Computed values

H adatom on hydroxylated monoclinic HfO2(001) with 7.6 bridging OH per nm², coverage 0.95 per nm² by r2SCAN+rVV10 => net Bader charge on the adsorbate 0.59 e, vacuum level shift on adsorption -0.41 eV, magnitude of the adsorbate's Hirshfeld spin moment 0.01 μB
gas-phase dissociation ZrF4(NHMe2) → ZrF4 + HNMe2 by r2SCAN-D4//ωB97X-D3(BJ) (remark: not checked against measurements) => bond dissociation energy at 0 K 1.11 eV
amorphous mixed oxide of indium, gallium and zinc in the atomic proportions 3:2:1, Ga atom (bonded to 4 O; to 5 O without the defect; 2.32 Å from the defect) at an O vacancy (charge +2; the missing O was bonded to 2 In and 1 Ga; nearest metals In at 2.2 Å, Ga at 2.3 Å, In at 2.6 Å, In at 3.0 Å and Ga at 3.4 Å) by LAK on r2SCAN geometries (remark: such values missed their lab check; a learned potential made the glass) => quadrupole coupling C_Q of ⁷¹Ga -12.2 MHz
gaseous Nb(SH)4, name: tetrakis(sulfanyl)niobium by B2GP-PLYP-D3(BJ)//ωB97X-D3(BJ) (remark: not checked against measurements; a ground state's spin is unsure) => adiabatic electron affinity 1.69 eV, anion vertical detachment energy 2.17 eV
a free-standing (011) film of 7 cation layers cut from non-polar orthorhombic (Pbcn) ZrO2, indexed on a 5.0 × 5.6 × 5.2 Å cell, bare by r2SCAN on r2SCAN+rVV10 geometries (remark: not checked against measurements) => energy of the crystal that it was cut from relative to the bulk monoclinic (P21/c) phase 125.9 meV per cation
amorphous Al2O3 with 7.2 OH/nm², reaction O-H* + Ru(EtCp)(dmpd) → O-Ru(dmpd)* + EtCpH (Ru(EtCp)(dmpd) = (2,4-dimethylpentadienyl)(ethylcyclopentadienyl)ruthenium), 1.11 nm² cell by r2SCAN+rVV10 (remark: this method missed its lab check on barriers; crowded by its periodic images; one patch of a glass that a learned potential made; the slab has a lower form) => activation barrier (from the adsorbed state) 1.74 eV, transition-state energy (relative to the separated reactants) 0.49 eV
gas-phase dissociative ionization e⁻ + GeH2Me → GeHMe + H⁺ + 2 e⁻ by r2SCAN-D4//ωB97X-D3(BJ) (remark: not checked against measurements) => thermochemical threshold energy at 0 K 16.13 eV
the reaction NHN* → N2* + H* on Ru(10-11) by optB88-vdW//rev-vdW-DF2 (remark: not checked against measurements) => reaction energy (each species adsorbed separately) -0.27 eV
TiN(100) (clean surface), surface Ti atom (bonded to 5 N, and to Xe of the adsorbate; 0.1 Å below the adsorbate-free surface's top heavy atom) beside reacted XeF2 (split into Xe (on Ti) and 2 × F (on Ti)), coverage 0.86 per nm² by r2SCAN ΔSCF on r2SCAN+rVV10 geometries (remark: its lab check passed, but had no case like this; other products may be lower) => core-level Ti 2p3/2 binding-energy shift (relative to the substrate's own line) 0.08 eV, initial-state part of the Ti 2p3/2 shift (relative to the substrate's own line) 0.13 eV, final-state (screening) part of the Ti 2p3/2 shift (relative to the substrate's own line) -0.05 eV
second transition structure along the aqueous reaction pathway for F⁻-mediated Si–O scission in SiO2 modeled as a Si(OH)3-OSiF3 cluster, 3 further explicit waters, etchant at 1 mol/L, associative path; at this point: Si-O breaks by ωB97M-V/SMD//B3LYP-D4 => Si-O Wiberg bond order (bond to the leaving group) 0.21, intrinsic atomic orbital charge on the central Si 1.95 e, intrinsic atomic orbital charge on the leaving O -1.05 e
bare Ru(0001) as against amorphous TiO2 with 4.1 × 10¹⁴ OH/cm², initial uptake of tricarbonyl(trimethylenemethane)ruthenium with no inhibitor, precursor at 10 Pa by transition-state theory on r2SCAN+rVV10 (no better than guessing on published processes) (remark: this method missed its lab check on sticking probabilities; first steps on ideal surfaces, not a film's selectivity; one patch of a glass that a learned potential made; the limits are for a further step that takes 1 s or no time; this approach missed its lab check on selectivity; uptake on Ru(0001) may be too high) => lower limit of log10 of the uptake rate on Ru(0001) over that on TiO2 (350 °C) 7.7, upper limit of log10 of the uptake rate on Ru(0001) over that on TiO2 (350 °C) 9.6
H-covered Si(110) surface, apart from the reacting sites, reaction PH3(g) → PH2* + H* (dissociative adsorption) at two bonded surface atoms (bare Si and bare Si), 1.25 nm² cell by rev-vdW-DF2//r2SCAN+rVV10 (remark: not checked against measurements) => adsorption energy before reaction (negative if bound) -0.97 eV, reaction energy (from the separated reactants to the product) -2.21 eV
the Σ83 (119)[1-10] symmetric tilt grain boundary in rock-salt MgO by r²SCAN (remark: from thin grains and few k-points, so it can be tenths of an eV off; the two grains' band edges are offset, which narrows the gap) => highest occupied level relative to the bulk valence band maximum 0.50 eV, lowest empty level relative to the bulk conduction band minimum -1.40 eV
zinc-blende GaP (F-43m), vacancy of Ga next to interstitial H, in its lowest form at each charge by HSE06 (remark: not checked against measurements) => relaxation volume (charge 0) -2.5 Å³, slope of the formation energy with tensile biaxial strain in the (001) plane (charge 0) 16 meV/%, slope of the formation energy with tensile strain under uniaxial stress along [110] (charge 0, minimum over orientations) -9 meV/%, slope of the formation energy with tensile strain under uniaxial stress along [110] (charge 0, maximum over orientations) 24 meV/%
beta-Si3N4, Sc substitutional on Si (Sc_Si), charge -1, no free-carrier scattering, averaged over directions by PBEsol (partly with r2SCAN force constants) + T-matrix and Boltzmann transport (remark: the same calculation in r2SCAN missed its lab check on dopants that give free carriers; the defect's scattering is probably a little low; this method makes the pure crystal's conductivity far too high) => lattice thermal conductivity at 300 K (1e17 defects/cm³) 162 W/(m K), lattice thermal conductivity at 300 K (1e18 defects/cm³) 158 W/(m K), lattice thermal conductivity at 300 K (1e19 defects/cm³) 131 W/(m K), lattice thermal conductivity at 300 K (1e20 defects/cm³) 67.4 W/(m K)
H2O2* → 2 OH* step on Rh(111) bearing an adlayer of 6.0 CH3C/nm², 1.01 nm² cell by optB88-vdW//rev-vdW-DF2 (remark: not checked against measurements) => reaction energy (each species adsorbed separately) -2.42 eV